Crystal  Symmetry  System  Method  Remark  top zone-centre optical mode [cm⁻¹]
Ba2LaO3F  P4/nmm  -  SevenNet-l3i5 (machine-learned potential)  without LO-TO splitting  517
ZrZnIn2  P4/mmm  at 1.5 GPa  HSE06  without LO-TO splitting  213
Ni4TeS3  #6  +0.75% uniaxial strain parallel to [100]  r2SCAN+rVV10  without LO-TO splitting  362
Ba2CN2BrI  #8  under 1.5 GPa pressure  PBEsol  without LO-TO splitting  1996